DFT results

According to DD-PBE0 on HSE06 geometries, Li on Al's site next to Zn on Al's site in wurtzite AlN [P63mc] (charge 0, spin 3/2, about Cs symmetry, nucleus: Al with 4 N at 1.87 to 1.89 Å, 1.89 Å from the atom with the most spin, mean of 2 alike, the higher in isotropic coupling's size of 2 such) has a ²⁷Al quadrupolar coupling constant of 3.60 MHz and an atomic spin population (Voronoi partitioning) of -0.002 electrons.
According to HSE06, a nearest-neighbor La_Al–Zr_Al pair in sapphire (Al2O3) (charge -1, spin 1, about C1 symmetry, nucleus: Al with 6 O at 1.85 to 2.01 Å, 3.47 Å from the atom with the most spin) has a ²⁷Al quadrupolar coupling constant of -5.95 MHz, a ηQ of 0.43, an atomic spin population (Voronoi partitioning) of 0.003 electrons, a s contribution to the site's PAW-sphere spin magnetisation of 0.002 electrons, a p-projected spin magnetization within the atom's PAW sphere of 0.001 electrons and a d-orbital spin population in the atom's PAW sphere of 0.001 electrons.